We ran vdW-DF-cx on tetragonal MnFe2CoNi8 (P4mm, tetragonal) and found that its average DOS within approximately ±0.4 eV of the Fermi level is 0.883 states/eV per atom, its near-E_F spin polarization is -34.21 % and its max. atomic spin moment m_s is 3.122 μ_B.

When Ba2RuTaO6 (P4/mmm) is calculated with r²SCAN, the atomic volume is 13 Å3/atom.

When tetragonal Au5FBr4 (I4/mmm, tetragonal) is calculated with r²SCAN+D3(BJ), the average DOS within approximately ±0.2 eV of the Fermi level is 0.303 states/eV per atom.

When rhombohedral Ge2SeTe (R-3m, rhombohedral) is calculated with GGA-PBE (remark: doubtful: the gap is so narrow that the bands may be crossed or inverted), the calculated VBM–CBM gap is 0.1 eV.

When Ni3Pt (R-3m) (on the lattice of Ni3Fe) is calculated with GGA-PBEsol, the mean nearest-neighbour distance is 2.386 Å and the average of the 12 shortest interatomic distances from the Pt site is 2.516 Å.

We ran PET-OMat-S (machine-learned potential) on H2PbRu2As2O10 (C2/m) (remark: not the ground state) and found that its Hill-averaged shear modulus G_H is 35.90 GPa, its Hill-averaged Young's modulus is 94.57 GPa, its Poisson's ratio (Hill) is 0.317, its longitudinal wave velocity of the polycrystalline aggregate is 4.822 km s⁻¹, its transverse wave speed c_T in a polycrystalline solid is 2.495 km s⁻¹ and its Debye temperature from elastic constants is 361.1 K.

We ran PBE+D3(BJ) on rhombohedral Ga7PAs6 (R3m, rhombohedral) ((0001)-plane biaxial strain: -2.4%) and found that its calculated minimum direct band gap is 0.583 eV.

When monoclinic Mn3NiP4O16 (Pm, monoclinic) is calculated with r²SCAN, the net magnetic moment μ is 0.5 μB/atom.